{"formula": "Sr₂CdPBi", "sg": "P2₁/m, monoclinic", "xc": "MACE-MPA-0 (machine-learned potential)", "shear modulus (Hill average) [GPa]": 14.05, "Young's modulus (Hill average) [GPa]": 36.52, "Poisson's ratio (Hill average)": 0.300, "longitudinal speed of sound in a polycrystal [km/s]": 3.087, "transverse speed of sound in a polycrystal [km/s]": 1.651, "elastic Debye temperature [K]": 169.5}
{"formula": "Au2CuIn", "sg": "I-4m2", "xc": "PET-OMAD-S (machine-learned potential)", "shear modulus (Hill average) [GPa]": 20.39, "Young's modulus (Hill average) [GPa]": 58.02, "energy relative to the Pmmn structure [meV/atom]": 6.68, "Poisson's ratio (Hill average)": 0.422, "longitudinal speed of sound in a polycrystal [km/s]": 3.248, "transverse speed of sound in a polycrystal [km/s]": 1.191}
{"formula": "FeCoPt₄Ni₄", "sg": "P4mm, tetragonal", "xc": "PET-OMat-S (machine-learned potential)", "shear modulus (Hill average) [GPa]": 80.79, "Young's modulus (Hill average) [GPa]": 212.9, "elastic constant C11 [GPa]": 326.7, "elastic constant C12 [GPa]": 107.4, "elastic constant C13 [GPa]": 161.0, "elastic constant C33 [GPa]": 239.7}
{"formula": "Ru8Ge", "sg": "I4/mmm", "xc": "SevenNet-l3i5 (machine-learned potential)", "shear modulus (Hill average) [GPa]": 53.46, "Young's modulus (Hill average) [GPa]": 151.1, "elastic constant C11 [GPa]": 328.8, "elastic constant C12 [GPa]": 269.4, "elastic constant C13 [GPa]": 263.9, "elastic constant C33 [GPa]": 354.9}